With r2SCAN-L, we obtain for a neutral lithium interstitial (Li_i) in orthorhombic Ti2WMoTe8 (space group Pmm2) (supercell size: 24 atoms) a density of states within about 0.4 eV of the Fermi energy of 0.584 states/eV per atom. Calculations on the (101) surface of TaPt (space group P4/mmm) (13.8 Å film) with DFT-LDA yield a density of states within about 0.2 eV of the Fermi energy of 0.690 states/eV per atom.